First-principles data

[HSE06 on r2SCAN geometries] non-crystalline In-Ga oxide of metal composition In:Ga = 1:1, Ga atom (bonded to 5 O; 3.48 Å from the defect) at an O vacancy holding two H (charge 0; as two H on metals; the missing O was bonded to 1 In and 2 Ga; nearest metals Ga at 1.9 Å, Ga at 2.0 Å, In at 2.2 Å, In at 3.2 Å and Ga at 3.2 Å) (remark: such values missed their lab check; a learned potential made the glass): ⁷¹Ga quadrupole coupling constant (C_Q) = -25.9 MHz
[LDA + Kubo-Greenwood on PBEsol geometries] RuAl [Pm-3m], randomly placed interstitial N atoms, 2.8 per 100 lattice sites, atoms at rest, averaged over directions (remark: not checked against measurements): ρ_0 = 11.1 μΩ cm, residual electrical resistivity normalized by defect concentration = 3.9 μΩ cm per % of sites
[RPBE//rev-vdW-DF2] orthorhombic zirconium disilicide(131) slab [Cmcm, No. 63], outer planes as cut: Zr/Si/Si/Zr at depths of 0.0/0.1/1.9/2.0 Å, axes: 3.7 × 14.8 × 3.7 Å (remark: not checked against measurements): γ_surf (at mid-range chemical potentials) = 1.97 J m-2
[ωB97M-V/C-PCM//B3LYP-D4] oxidative reaction between the HO₂⁻ ion and the Ge–H bond of GeH(SiH₃)F–H (model cluster for SiGe) in aqueous medium, microsolvated by 3 additional H2O, c(etchant) = 1 mol/L, oxidation in multiple steps (remark: this method missed its lab check): relative Gibbs energy of the pre-reactive complex (25 °C, separated reactants as zero) = 26.2 kJ/mol, free energy ΔG of the reaction intermediate referenced to infinitely separated reactants (adduct, 25 °C) = -25.2 kJ/mol, relative Gibbs energy of the post-reaction complex (25 °C, separated reactants as zero) = -385.7 kJ/mol
[ωB97X-D3(BJ)] the product complex of the gas-phase ligand exchange TaBr5 + Al(C2H5)3 → Ta(C2H5)Br4 + Al(C2H5)2Br, singlet: entropy relative to the separated reactants at 298 K and 1 bar = -193.7 J/(mol K), bromine–aluminum interatomic distance for the additional bond joining the reactants = 2.45 Å, Mayer bond order (MBO) of the additional Br–Al bond linking the reactants = 0.59, Hirshfeld charge of the first reactant fragment = 0.09 e
[r2SCAN+rVV10] OH-terminated m-HfO₂(-111) (terminal OH: 2.3 nm⁻², bridging OH: 2.3 nm⁻²), Xe atom (bonded to Hf of the surface) of reacted XeF2 (split into Xe (on Hf) and 2 × F (on Hf)), adsorbed at an areal density of 0.76/nm² (remark: other products may be lower): xenon–hafnium bond distance to the surface = 3.50 Å, height above the topmost non-hydrogen atom of the adsorbate-free surface = 1.5 Å
[HSE06 (relaxed in HSE06)] interstitial O in amorphous In-Ga-Zn-O with an In:Ga:Zn atomic ratio of 5:1:6, at a site where it rests at charge 0 as a peroxide ion, with O bonded to In at 2.17 Å, Zn at 2.21 Å, In at 2.55 Å, and O bonded to In at 2.13 Å, In at 2.38 Å, In at 2.41 Å (remark: a learned potential made the glass; not checked against measurements, and a related check on crystals missed; the RPA puts such levels lower in energy; one site in one model): (0/−2) charge transition level below the CBM = 0.53 eV
[r²SCAN] TaN [P-6m2], free-standing 0.57 nm diameter [10-10] nanowire, 12 atoms per repeat, as Ta6N6 (remark: magnetic here, unlike the bulk, perhaps spuriously; not relaxed again in its lowest spin state; another spin state competes): smeared DOS at E_F (Fermi level inside the gap) = 0.0375 states/(eV atom)
[r2SCAN+rVV10] H-terminated Si(100)-(2×1) with one H per dimer atom, reaction Si-H* + AlMe3 → Si-AlMe2* + CH4 (ligand exchange on a hydrogen-ended surface), surface supercell of 1.18 nm² (remark: not checked against measurements): E_ads before reaction (negative = bound) = -0.49 eV, energy of the separated products relative to the separated reactants = -0.70 eV, reaction energy to the adsorbed product state, referenced to the separated reactants, before desorption = -0.90 eV, E_des (product) = 0.20 eV
[unimolecular rate theory on ωB97M(2)//PBE0-D3(BJ)] gaseous CHCCHCO, at 10 Pa with 100 Pa N₂ as the bath gas (remark: the same calculation in ωB97M-V missed its lab check on main-group rates; faster routes may be missing; the fastest channel needs a change of spin, so may be far slower): upper bound on the total one-step unimolecular decomposition rate constant, as log10(k/s⁻¹), at 100 °C = -15.4, upper bound on the total one-step unimolecular decomposition rate constant, as log10(k/s⁻¹), at 200 °C = -9.1, upper bound on the total one-step unimolecular decomposition rate constant, as log10(k/s⁻¹), at 300 °C = -5.2, upper bound on the total one-step unimolecular decomposition rate constant, as log10(k/s⁻¹), at 400 °C = -2.5, minimum possible temperature for the overall single-step unimolecular decomposition rate to reach 0.01 s⁻¹ = 425 °C
[ωB97M-V//ωB97X-D3(BJ)] gas-phase DEA channel RuCl₃(OH) + e⁻ → RuCl₃⁻ + OH (remark: not checked against measurements): thermochemical onset at 0 K = -1.28 eV
[r2SCAN+rVV10//rev-vdW-DF2] NH₃* on Si-terminated C54-TiSi₂(111) (remark: the same calculation in rev-vdW-DF2 missed its lab check): adsorption energy (negative values indicate binding) = -0.77 eV
[LAK ΔSCF on r2SCAN geometries] In-Ga-Zn oxide (amorphous, 1:2:1 metal atomic ratio), Ga atom (neighbours O at 1.85, 1.92, 1.93 and 2.03 Å; H at 1.67 Å; nearest metal Zn at 2.84 Å; 1.67 Å from the defect) at interstitial H (charge -1; as H on metal; nearest metals Ga at 1.7 Å, Zn at 1.7 Å, Ga at 2.5 Å, Zn at 2.7 Å and Ga at 3.0 Å) (remark: not checked against measurements; a learned potential made the glass; usually not the lowest form at this charge; includes a lasting rearrangement of the glass; without the cell's charged background, about 0.2 eV higher per unit of positive charge): core-electron binding energy shift ΔCEBE of Ga 2p from the Ga mean in the defect-free film = 0.17 eV
[rev-vdW-DF2] the reaction CCHCCHCO* → CHCCHC* + CO* on Ir(111) (remark: this method missed its lab check): intrinsic activation energy of the surface step, from the adsorbed reactant = 0.72 eV
[scalar-relativistic LDA] an isolated pair of neutral Al and Hf atoms, lowest electronic state found, relative to the separate atoms (remark: not checked against measurements): interaction energy at a separation of 0.25 Å = 8861.2 eV, interaction energy at a separation of 0.3 Å = 5611.7 eV, interaction energy at a separation of 0.35 Å = 3730.3 eV, interaction energy at a separation of 0.4 Å = 2586.2 eV, interaction energy at a separation of 0.45 Å = 1845.5 eV, interaction energy at a separation of 0.5 Å = 1337.5 eV
[HSE06 on r2SCAN geometries] amorphous InGaZnO4 (cooled at 3 K/ps), O atom (bonded to 1 In, 2 Ga and 1 Zn; 3.79 Å from the defect) at an O vacancy holding one H (charge -1; as H on metal; the missing O was bonded to 2 Ga and 2 Zn; nearest metals Zn at 1.3 Å, Zn at 1.6 Å, Ga at 2.3 Å, In at 2.8 Å and Ga at 3.2 Å) (remark: such values missed their lab check; a learned potential made the glass; it may ionize in a larger cell; metals trap two of the electrons, and in HSE06 such forms are almost never as stable as charge +1; the sign means little, as η is near 1): ¹⁷O NMR quadrupolar coupling parameter C_Q = -3.20 MHz
[PBE0-D3(BJ)//ωB97X-D3(BJ)] the gas-phase dissociative electron attachment e⁻ + SiF → Si + F⁻ (remark: not checked against measurements): thermochemical onset at 0 K = 2.72 eV
[r2SCAN on HSE06 geometries] wurtzite GaN [P63mc], Cu on Ga's site, charge -1, spin 1/2, about Cs symmetry, nucleus: N with 3 Ga at 1.90 to 1.91 Å and 1 Cu at 2.05 Å, 2.05 Å from the atom with the most spin: e²Qq/h (¹⁴N) = -1.12 MHz, N↑ − N↓ in the atom's Voronoi cell = 0.039 electrons
[LDA on r2SCAN+rVV10 geometries] a shorted capacitor of tetragonal (P4mm) PbTiO3 (001) between RuO2-ended SrRuO3(001) electrodes, 17 cation planes thick, ending in PbO, cubic perovskite SrRuO3 strained to fit the film, abrupt single-domain model, with Ba in place of all the outermost cations at its top interface, at the top electrode (remark: the same calculation in r2SCAN+rVV10 missed its lab check; carriers spilled into the film in r2SCAN+rVV10, so barriers and fields reflect a pinned band edge, not the interface; sensitive to spin; a band edge is near the Fermi level in r2SCAN+rVV10, so carriers may spill into the film; includes any change in the interface's bonding): change in electron Schottky barrier height on polarization reversal (P away from minus toward the electrode) = 1.49 eV
[LDA] wurtzite-structure AlN with 8.33% of its cation sites occupied by In, (0001) film, -3% biaxial strain, one Al₄₄In₄N₄₈ SQS (remark: not checked against measurements): low-frequency dielectric constant for E ⊥ c, clamped cell = 7.97, static dielectric tensor component ε_33 at fixed strain = 9.29
[r2SCAN+rVV10] crystalline GaF₃ [R-3c], etch reaction GaF3(s) + 3 HI(g) → GaI3(g) + 3 HF(g): overall reaction energy per removed atom = 1.20 eV
[r²SCAN] In-Ga-Zn oxide (amorphous, 2:1:1 metal atomic ratio), Zn atom (bonded to 4 O and 1 H; to 4 O without the defect; 1.87 Å from the defect) at interstitial H (charge -1; as H on metal; nearest metals In at 1.8 Å, Zn at 1.9 Å, Zn at 1.9 Å, Zn at 2.3 Å and Ga at 3.2 Å) (remark: not checked against measurements; a learned potential made the glass; usually not the lowest form at this charge; without the cell's charged background, about 0.2 eV higher per unit of positive charge; with the core hole its sign may differ): Zn 1s binding energy shift in the initial-state approximation, relative to the Zn mean in the pristine film = -0.11 eV, initial-state Zn 1s core-level shift (CLS) from the same atom's binding energy in the pristine structure = -0.12 eV
[ωB97X-D3(BJ)] gaseous CBr3I⁻, doublet, anion of: tribromoiodomethane: net Hirshfeld charge on the C atom = -0.14 e, q_Hirshfeld per Br atom = -0.12 e, net Hirshfeld charge on the I atom = -0.51 e, net Hirshfeld spin population at the C site = 0.36, Hirshfeld spin population per Br atom = 0.06, net Hirshfeld spin population at the I site = 0.45
[RPBE//rev-vdW-DF2] adsorbed Ti(N(CH₃)₂) on Ti₅Si₃(0001) with mixed Si/Ti termination (remark: the same calculation in rev-vdW-DF2 missed its lab check; the program warned about an electronic state): formation energy referenced to solid Ti and gas-phase CH₄, NH₃ and H₂ = 1.48 eV
[HSE06] zircon-type hafnium silicate, C_Si defect, μ_i = μ_i(pure element) for every species (remark: not checked against measurements): defect formation energy at mid-gap = 6.12 eV, defect charge state q (E_F at midgap) = 0.00 e, defect formation energy at the valence band maximum (q = 0) = 6.12 eV, defect formation energy at the valence band maximum (q = -2) = 17.34 eV
[r²SCAN] Cu at the bcc Mo Σ13 (510)[001] symmetric tilt boundary, segregation site: most compressed Mo, boundary area per solute atom = 0.76 nm² (remark: this method missed its lab check): impurity segregation energy with respect to the substitutional position in bulk Mo (negative = attractive) = -0.43 eV
[PBEsol on HSE06 geometries] zincblende GeSi [F-43m, No. 216], V_Ge defect, an ordered alloy, charge -2, spin 1, about D2d symmetry, nucleus: Si with 4 Ge at 2.40 to 2.41 Å, 4.19 Å from the atom with the most spin, mean of 8 alike (remark: a lower, rearranged state exists; the state is in doubt; the isotropic part lacks core polarization): ²⁹Si Fermi contact term = -5.82 MHz, silicon-29 dipolar hyperfine coupling constant (A∥ − A_iso)/2 = -1.13 MHz
[HSE06] wurtzite AlN with Sc on 50% of the cation sites, with the dopants filling adjacent basal planes in turn, stress-free, Al24Sc24N48 cell (remark: the same calculation in r2SCAN+rVV10 missed its lab check): thickness-extensional coupling factor squared, k_t² = 11.5 %
[r2SCAN ΔSCF] non-crystalline In-Zn oxide of metal composition In:Zn = 2:1, In atom (neighbours O at 2.12, 2.17, 2.17, 2.20, 2.21 and 2.24 Å; nearest metal Zn at 3.02 Å), sample 1, generated by quenching, no defect introduced (remark: not checked against measurements; a learned potential made the glass): core-electron binding energy shift ΔCEBE of In 3d from the In mean in the defect-free film = -0.26 eV
[PBE0-D3(BJ)//ωB97X-D3(BJ)] the gas-phase dissociative electron attachment e⁻ + GaMe(OSiMe3) → GaMe + OSiMe3⁻ (remark: not checked against measurements): thermochemical onset at 0 K = 0.30 eV
[scalar-relativistic r2SCAN] isolated neutral Na–I diatomic system, lowest electronic state found, classical scattering, repulsive part of the potential, vs. center-of-mass energy (remark: not checked against measurements): momentum-transfer cross section at 100 eV = 3.72 Å², momentum-transfer cross section at 300 eV = 2.23 Å², momentum-transfer cross section at 1000 eV = 1.11 Å², momentum-transfer cross section at 3000 eV = 0.521 Å²
[r2SCAN-D4//PBE0-D3(BJ)] gas-phase reaction MoCl4(NH2) → MoCl3(NH2) + Cl: ΔH_diss(298 K) of the bond = 269.1 kJ/mol